Computed values

At the PET-MAD-S 1.6 (machine-learned potential) level, a neutral titanium-site vacancy in Ti6PdBi (Pm-3) (32-atom cell, from the pure elements) shows a defect formation enthalpy ΔHf of 2.0 eV. At the r2SCAN meta-GGA level, neutral antisite yttrium on the aluminum sublattice (9-fold site) in Y3PdAl5 (P31m) (27-atom cell, from the pure elements) shows a defect formation enthalpy ΔHf of 3.2 eV. According to rev-vdW-DF2, a neutral tellurium-site vacancy (site 1 of 5) in W2Mo2Se3Te5 (P3m1) (36-atom cell, from the pure elements) has a defect formation enthalpy ΔHf of 2.6 eV. At the DFT (PBEsol) level, neutral antisite titanium on the aluminum sublattice (site 2 of 3) in TiRh4Al3 (P4/mmm) (32-atom cell, from the pure elements) shows a defect formation enthalpy ΔHf of 1.0 eV. At the DFT-LDA level, a neutral Hf vacancy in VHfNbC3 (P3m1) (24-atom cell, from the pure elements) (remark: doubtful: it includes the strain energy of another functional's geometry) shows a defect formation enthalpy ΔHf of 7.5 eV. According to vdW-DF2, a neutral nitrogen-site vacancy in TiNbAlN (P-6m2) (32-atom cell, from the pure elements) (remark: doubtful: it includes the strain energy of another functional's geometry) has a defect formation enthalpy ΔHf of 3.0 eV. According to SevenNet-0 (machine-learned potential), a neutral Ga vacancy in GaNbO4 (I41md) (36-atom cell, from the pure elements) (remark: doubtful) has a defect formation enthalpy ΔHf of 8.3 eV. At the PBEsol+D3(BJ) level, a neutral cesium-site vacancy (7-fold site) in Cs2AsTe3 (P21/c) (24-atom cell, from the pure elements) (remark: doubtful: it includes the strain energy of another functional's geometry) shows a defect formation enthalpy ΔHf of 3.6 eV. According to PET-MAD-S 1.6 (machine-learned potential), a neutral lead self-interstitial in Pt5PbSi (P4/mmm) (28-atom cell, from the pure elements) has a defect formation enthalpy ΔHf of 3.2 eV. At the BEEF-vdW level, a neutral strontium-site vacancy (site 2 of 2) in Sr2AuAl (R3m) (52-atom cell, from the pure elements) (remark: doubtful: it includes the strain energy of another functional's geometry) shows a defect formation enthalpy ΔHf of 1.7 eV. According to r²SCAN+D3(BJ), a neutral Hf-on-Ag antisite (site 2 of 2) in CsRbAg2HfSe4 (P2) (36-atom cell, from the pure elements) (remark: doubtful: it includes the strain energy of another functional's geometry) has a defect formation enthalpy ΔHf of 0.7 eV. At the r²SCAN+SOC level, a neutral Ca-on-Ir antisite in CaIr4Zn8 (I4/mmm) (26-atom cell, from the pure elements) (remark: doubtful: it includes the strain energy of another functional's geometry) shows a defect formation enthalpy ΔHf of 1.9 eV. According to SevenNet-0 (machine-learned potential), a neutral copper-site vacancy in SrPd3CuB (P6/mmm) (36-atom cell, from the pure elements) has a defect formation enthalpy ΔHf of 0.3 eV. At the PET-MAD-S 1.6 (machine-learned potential) level, a neutral tellurium-site vacancy (next to 2 Cd and 2 Hg) in CdHg2SeTe2 (Imm2) (30-atom cell, from the pure elements) shows a defect formation enthalpy ΔHf of 1.9 eV. At the r2SCAN meta-GGA level, a neutral tungsten-site vacancy (next to 6 Ta and 2 W) in Ta3W5 (Im-3m) (32-atom cell, W-rich) shows a defect formation enthalpy ΔHf of 3.7 eV. According to MACE-MPA-0+D3(BJ) (machine-learned potential), a neutral Ta-on-Nb antisite (site 3 of 3) in TaNb3O10 (P1) (28-atom cell, from the pure elements) has a defect formation enthalpy ΔHf of -1.1 eV.